First-principles data

[PBEsol on HSE06 geometries] interface model of orthorhombic Hf0.5Zr0.5O2(100) on a-Al2O3, interstitial O (charge +2; spin moment 2 μB; 0.6 Å into the amorphous Al2O3 from the interface; nearest its centre are O at 0.0 Å, O at 1.2 Å and O at 2.2 Å) in a stack (remark: atoms' shifts narrowly missed their lab check; one small model of the interface; the alloy is an ordered stand-in; a lower structure may be missing): initial-state Al 2p binding-energy shift caused by the defect (one atom 3.2 Å from the defect's centre) = 0.50 eV, initial-state O 1s binding-energy shift caused by the defect (one atom 3.2 Å from the defect's centre) = 0.50 eV, initial-state O 1s binding-energy shift caused by the defect (mean over 2 atoms 3.3 Å from the defect's centre) = 0.31 eV
[PBEsol on HSE06 geometries] Al2O3 on the cation-terminated In0.5Ga0.5As(001) surface, O vacancy (charge +2; 1.7 Å into the amorphous Al2O3 from the interface; nearest its centre are O at 1.7 Å, Al at 1.8 Å and Al at 2.0 Å) in a stack (remark: atoms' shifts narrowly missed their lab check; one small model of the interface; the alloy is an ordered stand-in): initial-state Al 2p binding-energy shift caused by the defect (one atom 2.3 Å from the defect's centre) = 0.55 eV, initial-state O 1s binding-energy shift caused by the defect (one atom 2.6 Å from the defect's centre) = 0.81 eV, initial-state Ga 2p binding-energy shift caused by the defect (one atom 2.8 Å from the defect's centre) = 0.10 eV, initial-state O 1s binding-energy shift caused by the defect (one atom 2.8 Å from the defect's centre, the lower in value of 2 sorts there) = 0.82 eV, initial-state O 1s binding-energy shift caused by the defect (one atom 2.8 Å from the defect's centre, the higher in value of 2 sorts there) = 1.09 eV, initial-state Al 2p binding-energy shift caused by the defect (one atom 3.2 Å from the defect's centre) = 1.47 eV